{"formula": "Pb₈S₅SeTe₂", "sg": "P2/m", "xc": "SOGGA11", "heat of formation [eV atom⁻¹]": -0.4}